{"formula": "L12 TiPd3", "sg": "Pm-3m", "xc": "vdW-DF-cx", "density of states within about 0.4 eV of the Fermi level [states/eV per atom]": 0.376}